At the HSE06 level, Ca4Ge2LaLuN2 (P4/mmm) (1/1 superlattice) shows a computed band gap of 0.00 eV.

According to SCAN+rVV10, AgCu2 (Cmcm) has a computed band gap of 0.00 eV.

At the r2SCAN level, Co2IrW (Amm2) shows a computed band gap of 0.00 eV.

According to PBEsol, CrTi10V (P-62m) (2/2 superlattice) has a computed band gap of 0.00 eV.

At the rev-vdW-DF2 level, Ba2Sr2AgAuO4F2 (Cm) (2 + 2 superlattice) shows a computed band gap of 2.34 eV.

According to HSE06, BaKSb (P6_3/mmc) has a computed band gap of 0.83 eV.

At the PBEsol level, O4SnZr (P-4m2) (1/1 superlattice) shows a computed band gap of 1.82 eV.

At the HSE06 level, Rb2CuAuC4 (P4/mmm) (1 + 1 superlattice) shows a computed band gap of 3.01 eV.